Density: theory against experiment

rock-salt YS
- calculated, PBEsol: 4.941 g/cm³
- calculated, r2SCAN+rVV10: 4.81 g/cm³
- calculated, r2SCAN+D4: 4.8 g/cm³
- calculated, r2SCAN: 4.76 g/cm³
- calculated, PBE: 4.757 g/cm³
- measured: 4.92 g/cm³ (cubic)

Ba3Cr2O8 (R-3m)
- calculated, r2SCAN: 5.25 g/cm³
- calculated, r2SCAN+rVV10: 5.34 g/cm³
- calculated, PBE: 5.071 g/cm³
- measured: 5.25 g/cm³ (hexagonal, 298 K)

CaCu (P21/m)
- calculated, r2SCAN: 3.65 g/cm³
- measured: 3.53 g/cm³ (β, X-ray diffraction)

PtO (P42/mmc)
- calculated, r2SCAN: 13.6 g/cm³
- calculated, PBE: 13.23 g/cm³
- calculated, PBEsol: 13.83 g/cm³
- calculated, HSE06: 13.76 g/cm³
- calculated, rev-vdW-DF2: 13.46 g/cm³
- calculated, r2SCAN+rVV10: 13.76 g/cm³
- measured: 14.1 g/cm³

TiBe3 (R-3m)
- calculated, r2SCAN: 3.04 g/cm³
- calculated, PBEsol: 3.102 g/cm³
- calculated, r2SCAN+rVV10: 3.05 g/cm³
- calculated, PBE: 3.04 g/cm³
- measured: 3.008 g/cm³ (X-ray density)

NaY(SO4)2 (P21/m)
- calculated, r2SCAN: 3.32 g/cm³
- measured: 3.311 g/cm³ (monoclinic, X-ray density, powder XRD)

H-form P4O10
- calculated, r2SCAN+rVV10: 2.47 g/cm³
- calculated, r2SCAN+D4: 2.44 g/cm³
- measured: 2.3 g/cm³ (H-form)
- measured: 2.284 g/cm³ (M (rhombohedral), 293 K, pycnometry)
- measured: 2.379 g/cm³ (M (rhombohedral), 78 K, gas volumetry)
- measured: 2.28 g/cm³ (hexagonal)

B20 PtAl (P213)
- calculated, LDA: 13.06 g/cm³
- calculated, PBE: 12.41 g/cm³
- calculated, r2SCAN+rVV10: 12.8 g/cm³
- calculated, PBEsol: 12.78 g/cm³
- calculated, r2SCAN: 12.7 g/cm³
- measured: 12.8 g/cm³ (X-ray)

NH4VBP2O8(OH) (P21/c)
- calculated, r2SCAN+U: 2.57 g/cm³
- measured: 2.579 g/cm³ (monoclinic, single crystal, calculated from X-ray cell)

ReCl5 (P21/c)
- calculated, r2SCAN+rVV10: 4.13 g/cm³
- measured: 3.9 g/cm³ (monoclinic)

bastnäsite (Ce(CO3)F)
- calculated, r2SCAN+U: 5.09 g/cm³
- measured: 5 g/cm³ (hexagonal)
- measured: 5.02 g/cm³ (bastnäsite)

Ag4HgGe2S7 (Cc)
- calculated, r2SCAN: 5.24 g/cm³
- calculated, r2SCANh: 5.24 g/cm³
- calculated, r2SCAN+rVV10: 5.36 g/cm³
- calculated, HSE06: 5.15 g/cm³
- measured: 5.321 g/cm³ (monoclinic, X-ray density)